Computed values

formula, case, theory, remark, lowest principal static permittivity, middle principal static permittivity, highest principal static permittivity
"(Mg, Ta) co-doped rutile TiO2 with 1 Mg and 2 Ta on Ti sites in 8 formula units", "clamped single-domain crystal at 0 K, lowest-energy atomic arrangement found, optimized at zero stress, space group Imm2, referred to ideal rutile axes a ≤ b", LDA, "the same calculation in r2SCAN+rVV10 missed its lab check; functionals disagree on how polar it is; the cell is polar, so this may be a frozen ferroelectric's response; undoped rutile TiO2 comes out much too soft", 107, 141, 469
Sr-doped rutile TiO2 with 2 Sr replacing Ti and 2 O vacancies per 8 formula units, "stress-free P1 phase, most stable arrangement tested, ideal rutile frame with a ≤ b, single-domain state at fixed strain and 0 K", r2SCAN+rVV10 with PBEsol's Born charges and ε∞, this method missed its lab check; the rutile cell is probably only metastable; the rutile cell is partly reconstructed; functionals give different forms of the rutile cell; undoped rutile TiO2 comes out much too soft, 12.0, 24.9, 30.7
layered Ruddlesden-Popper perovskite Ca3Zr2O7, "(001) film at +2% biaxial strain, space group Cmc21, the ideal Ruddlesden-Popper cell's axes a ≤ b, single domain at 0 K and fixed strain", r2SCAN+rVV10 with PBEsol's Born charges and ε∞, not checked against measurements, 19.7, 32.5, 33.4
8-formula-unit anatase TiO2 cell containing 2 La_Ti and 1 oxygen vacancy (V_O), "lowest-energy configuration found, relaxed to zero stress, space group P1, parent anatase axes with a ≤ b, single domain at 0 K and constant strain", PBEsol, the same calculation in r2SCAN+rVV10 missed its lab check; the anatase cell is probably only metastable; the anatase cell is partly reconstructed, 15.1, 17.4, 27.7
TiO2 in the rutile structure with Y on 2 of the Ti sites and Cl on 2 of the O sites in 8 formula units, "lowest arrangement found, stress-free, space group Imma, the ideal rutile cell's axes a ≤ b, single domain at 0 K and fixed strain", LDA, the same calculation in r2SCAN+rVV10 missed its lab check; undoped rutile TiO2 comes out much too soft, 26.2, 36.6, 83.5
"(Ga, V) co-doped rutile TiO2 with 1 Ga and 1 V on Ti sites in 8 formula units", "stress-free P1 phase, most stable arrangement tested, ideal rutile frame with a ≤ b, single-domain state at fixed strain and 0 K", r2SCAN+rVV10 with PBEsol's Born charges and ε∞, "this method missed its lab check; the cell is polar, so this may be a frozen ferroelectric's response; undoped rutile TiO2 comes out much too soft", 50.4, 59.8, 75.4
TiO2 (rutile), "(110) film strained 25% of the way to the lattice of RhO2, space group Cmmm, the ideal rutile cell's axes a ≤ b, single domain at 0 K and fixed strain", LDA, the same calculation in r2SCAN+rVV10 missed its lab check; undoped rutile TiO2 comes out much too soft, 196, 274, 560
perovskite superlattice with SrTiO3 and SrZrO3 layered parallel to the (111) plane, "layers 1 and 3 cation planes thick, unstressed P21/c cell, pseudo-cubic axes ordered a ≤ b ≤ c, one domain at 0 K, strain held fixed", PBEsol, not checked against measurements; omits the quantum motion that keeps real SrTiO3 non-polar, 49.5, 59.8, 63.8